| crystal | symmetry | case | theory | remark | E_v-referenced +2/+1 charge-state transition energy at -2% biaxial strain in the (001) plane, most favourable orientation [eV] |
|---|---|---|---|---|---|
| cubic scandium(III) oxide | Ia-3 | Sc-site Mg adjacent to O-site N, charge-state-specific ground-state geometry | DFT-HSE06 | the supercell may bias an open shell's anisotropy; it may have changed its form; not checked against measurements | 1.909 |